DFT results

amorphous SiO2 bearing F, in a rearranged configuration, one impact of a neutral 50 eV Ar atom, impacting along the normal, with in-plane distances of 0.56 Å from F (1.4 Å below the surface top) and 0.92 Å from Si (2.3 Å below the surface top), at 0 K by r2SCAN molecular dynamics (remark: one trajectory, not a mean; a learned potential made the glass) -> projectile–F distance of closest approach 1.41 Å, projectile–O distance of closest approach 1.99 Å, projectile–Si distance of closest approach 1.64 Å, maximum O recoil energy in the slab 21.22 eV, maximum Si recoil energy in the slab 4.69 eV, maximum F recoil energy in the slab 28.26 eV
product adduct Ga(N(CH3)2)F2···Al(N(CH3)2)2F of the gas-phase ligand exchange between GaF3 and Al(N(CH3)2)3, singlet spin state by PBE0-D3(BJ)//ωB97X-D3(BJ) (remark: not checked against measurements) -> relative enthalpy ΔH at 298 K (isolated reactants taken as zero) -337.5 kJ/mol
gas-phase ligand exchange AlH(CH3)2 + Al(N(CH3)2)3 → AlH(N(CH3)2)(CH3) + Al(N(CH3)2)2(CH3) by ωB97M-V//ωB97X-D3(BJ) (remark: not checked against measurements) -> ΔH_rxn at 298 K -19.4 kJ/mol, reaction free energy ΔG at 100 °C and 1 bar -23.7 kJ/mol, reaction free energy ΔG at 200 °C and 1 bar -25.2 kJ/mol, reaction free energy ΔG at 300 °C and 1 bar -26.8 kJ/mol, reaction free energy ΔG at 400 °C and 1 bar -28.4 kJ/mol
N vacancy with added O near the interface of Si3N4 on the polar faces of Al0.25Ga0.75N, 1.4 Å deep in Al0.25Ga0.75N, measured from interface 1, its cation face (0001) adjoining Si3N4 by TASK (remark: one site in one model; one charge is only metastable; the same calculation in HSE06 missed its lab check) -> (+1/-1) charge transition level above the VBM of Al0.25Ga0.75N 3.72 eV
fluorine grain boundary diffusion in fcc iridium at the Σ9 (221)[1-10] symmetric tilt GB by RPBE (remark: the same calculation in r2SCAN missed its lab check) -> migration energy of the F–vacancy pair on Ir sites along [1-10] 1.67 eV, migration energy of the F–vacancy pair on Ir sites along [11-4] 2.24 eV, F_i migration barrier, [1-10] direction 0.08 eV, F_i migration barrier, [11-4] direction 2.68 eV
lone Ti ad-atom on W(100) by DFT (PBEsol) (remark: the same calculation in r2SCAN+rVV10 missed its lab check on barriers) -> hopping diffusion barrier E_hop along the lowest-barrier direction 1.127 eV, hopping diffusion barrier along the second easiest direction 1.197 eV
Si substituting for Hf at the (-111) twin boundary in monoclinic HfO2, charge state 0, one solute atom per 1.32 nm² by DFT (PBEsol) (remark: not checked against measurements) -> ΔW_sep per solute atom (Rice-Wang), solute at the most stable site of either fracture surface, negative for embrittlement -0.02 eV
polar Pca2_1 HfO2(001) slab between two RhAl(110) electrodes held at the same potential, 8 cation planes thick, CsCl-type RhAl strained to fit the film, abrupt single-domain model, polarization counted from cubic fluorite, polarized from bottom to top, with one O moved from the film's outermost layer into the electrode at the top interface, one per 79 Å², neutral cell by RPBE on r2SCAN+rVV10 geometries (remark: the same calculation in r2SCAN+rVV10 missed its lab check; an electrode reconstructed) -> energy cost of moving the O atom from the film into the electrode 2.88 eV
clean Si(111) 2×2 adatom reconstruction, band of the antisymmetric Ge-H stretch of GeH3 bonded to Si (2 modes per cell) at the reacting site after the step GeH4(g) → GeH3* + H* (at an adatom and the nearest rest atom (bare Si and bare Si)), 1.5 nm² surface cell by DFT (PBEsol) (remark: not checked against measurements; the product may have lower forms) -> infrared intensity per cell for polarization perpendicular to the surface 0.9 km/mol
Cl-treated α-Al2O3(0001) with 5.1 terminal Cl and 5.1 μ-OH per nm², reaction O-H* + ZrCp(NMe2)3 → O-Zr(C5H5)(NMe2)2* + HNMe2 (first ligand exchange), 1.37 nm² supercell by HSE06-D3(BJ)//r2SCAN+rVV10 (remark: r2SCAN+rVV10 missed its lab check on barriers; a higher saddle may lie on the way; a lower path may exist; the saddle covers only a later part of the step; the saddle covers only part of the step) -> reverse barrier relative to an intermediate state 2.88 eV
magnesium oxide (Fm-3m, no. 225), primary knock-on magnesium atom, primary knock-on atom with 6 bonds to O, initial kinetic energy 74 eV, directed along [-1 -0.88 -0.23], 42° from head-on with a bonded neighbor, aimed 0.6 Å wide of the Mg atom 2.9 Å ahead, one 184-atom simulation at 0 K by r2SCAN molecular dynamics -> displacement of the primary knock-on atom from its lattice site at 3.25 fs 0.78 Å, displacement of the primary knock-on atom from its lattice site at 4.67 fs 1.11 Å, displacement of the primary knock-on atom from its lattice site at 7.12 fs 1.64 Å, displacement of the primary knock-on atom from its lattice site at 10.34 fs 2.23 Å, displacement of the primary knock-on atom from its lattice site at 15.16 fs 2.75 Å, displacement of the primary knock-on atom from its lattice site at 22.96 fs 3.07 Å
bixbyite indium(III) oxide (Ia-3, no. 206), vacancy–Mo complex (VIn–MoIn), charge 0, on the In site with 6 O at 2.18 Å and the In site with 6 O at 2.13 to 2.23 Å, atom: Mo with 6 O at 1.78 to 2.19 Å, part of the defect by r2SCAN meta-GGA -> ground-state Bader charge of Mo 2.77 e